C18H10Cl2N2O2 in P-1 was studied in HSE06, where its theoretical minimum vertical gap between the valence and conduction bands equals 1.82 eV and its theoretical SOC-corrected band gap equals 1.77 eV. NpPS in Cm, #8 was studied in HSE06, where its theoretical minimum vertical gap between the valence and conduction bands equals 0.49 eV. Ba₂S₄Zr in I4/mmm, #139 was studied in HSE06, where its theoretical minimum vertical gap between the valence and conduction bands equals 1.52 eV and its theoretical SOC-corrected band gap equals 1.36 eV. zirconium orthogermanate in I4₁/amd, #141 was studied in HSE06, where its theoretical minimum vertical gap between the valence and conduction bands equals 6.31 eV and its theoretical SOC-corrected band gap equals 6.31 eV. Within r2SCAN, AsO₆RbW in P312, #149 is found to have a theoretical minimum vertical gap between the valence and conduction bands of 2.36 eV and a theoretical SOC-corrected band gap of 2.31 eV. BiZnInF6 in P312 was studied in HSE06, where its theoretical minimum vertical gap between the valence and conduction bands equals 4.50 eV, its theoretical SOC-corrected band gap equals 3.54 eV and its theoretical E_g^dir (with SOC) equals 3.66 eV. Within HSE06, La₂O₆PdZn in P2₁/c, #14 is found to have a theoretical minimum vertical gap between the valence and conduction bands of 2.95 eV and a theoretical SOC-corrected band gap of 2.90 eV. Within HSE06, LaLi₃Te₃ in R-3, #148 is found to have a theoretical minimum vertical gap between the valence and conduction bands of 2.91 eV, a theoretical SOC-corrected band gap of 2.31 eV and a theoretical E_g^dir (with SOC) of 2.74 eV.